{"formula": "Ti2ZnN", "sg": "Cmcm", "xc": "the RPA on formation and cohesion (on r2SCAN's orbitals)", "RPA atomization energy per atom [eV/atom]": 4.82}